According to DFT-PBEsol, Se in Pm-3m has a density of 6.064 g/cm³, an average nearest-neighbor distance of 2.786 Å, a lattice parameter along the a axis of 2.786 Å and a mean Se-site bond distance (CN = 6) of 2.786 Å. As measured, Se (phase not stated) has a density of 4.79 g/cm³ (at STP).